[DFT (r2SCAN)] Cs3Ca2Cl7 (I4/mmm): r2SCAN high-frequency relative permittivity = 2.53
[DFT (r2SCAN)] orthorhombic MoO3 (No. 63): r2SCAN high-frequency relative permittivity = 7.09 [measured: MoO3 (Pnma): electronic permittivity = 5.7]
[DFT (r2SCAN)] orthorhombic As2Ba2Hg (No. 64): r2SCAN high-frequency relative permittivity = 8.16
[DFT (r2SCAN)] tetragonal H5RhSr2 (No. 107): r2SCAN high-frequency relative permittivity = 6.61
[DFT (r2SCAN)] monoclinic AgPS3 (No. 12): r2SCAN high-frequency relative permittivity = 5.63
[DFT (r2SCAN)] behierite (BO4Ta): r2SCAN high-frequency relative permittivity = 4.78
[DFT (r2SCAN)] oxyapatite (Ca10O25P6): r2SCAN high-frequency relative permittivity = 2.80
[DFT (r2SCAN)] monoclinic Au2O4SrTh (No. 12): r2SCAN high-frequency relative permittivity = 4.45
[DFT (r2SCAN)] triclinic KLiP2S6 (No. 1): r2SCAN high-frequency relative permittivity = 4.51
[DFT (r2SCAN)] LiAg3Bi2O6 (P6322): r2SCAN high-frequency relative permittivity = 6.60
[DFT (r2SCAN)] cubic HNTh (No. 216): r2SCAN high-frequency relative permittivity = 7.10
[DFT (r2SCAN)] tetragonal AgFSrTe (No. 129): r2SCAN high-frequency relative permittivity = 5.67
[DFT (r2SCAN)] cubic BiF6Rb (No. 225): r2SCAN high-frequency relative permittivity = 1.69
[DFT (r2SCAN)] monoclinic BaCdO6Si2 (No. 15): r2SCAN high-frequency relative permittivity = 3.13
[DFT (r2SCAN)] tetragonal AlNaTe2 (No. 122): r2SCAN high-frequency relative permittivity = 5.20
[DFT (r2SCAN)] K2NaGaP2 (Ibam): r2SCAN high-frequency relative permittivity = 5.75